According to r²SCAN, AlMn₅Cr₄ (space group P4/mmm, No. 123) has a PDOS(EF) of chromium 3d orbitals per eV per atom of Cr of 0.80, a PDOS(EF) of manganese 3d orbitals per eV per atom of Mn of 0.31 and a PDOS(EF) of aluminum 3p orbitals per eV per atom of Al of 0.20.

At the r2SCAN+rVV10 level, C12H16CdN2O10 (space group P-1) shows a mean N Bader volume of 13.2 Å³, a mean H Bader volume of 3.1 Å³, a mean Cd Bader volume of 14.8 Å³, a mean C Bader volume of 8.3 Å³ and a mean O Bader volume of 17.2 Å³.

At the r2SCAN+rVV10 level, RbCs₄H₅ (space group R3̄m, No. 166) shows an average QTAIM charge of Cs of 0.76 e, an average QTAIM charge of Rb of 0.78 e and an average QTAIM charge of H of -0.76 e.

At the r²SCAN level, FeMn₃ (space group Cmcm, No. 63) shows a total magnetic moment per atom of 1.28 μ_B/atom.